Computed values

r²SCAN+rVV10 predicts that Tl3Th2PuTe6 (C2/m) has a spin polarisation of current of 96 %. DFT-r2SCAN predicts that MgNi₉Zr₂ (P4/mmm, no. 123) has an interband ε2 (0.5 eV) of 28, an interband ε2 (0.75 eV) of 17, an interband ε2 (1 eV) of 25, an interband ε2 (1.25 eV) of 34, an interband ε2 (1.5 eV) of 52 and an interband ε2 (2 eV) of 37. DFT-r2SCAN predicts that apatite-type BrO₁₂P₃Sr₅ has an electron density of states mass of 0.45 m_e, an effective density of conduction states at 300 K of 7.6e+18 per cm³, a distance to the next conduction band of 0.58 eV, a hole mass of 5.1 m_e, a hole density of states mass of 7.6 m_e and an effective density of valence states at 300 K of 5.3e+20 per cm³. DFT-r2SCAN gives CoPt₇ (Fm-3m, no. 225) a mean Bader basin volume (Co) of 10.0 Å³ and a mean Bader basin volume (Pt) of 15.7 Å³.